Computed values

## Ba4N4V (space group P-1, no. 2)
r2SCANh results
calculated E_gap: 0.49 eV

## IO6RbSn (space group P6322, no. 182)
hybrid DFT (HSE06) results
calculated E_gap: 4.29 eV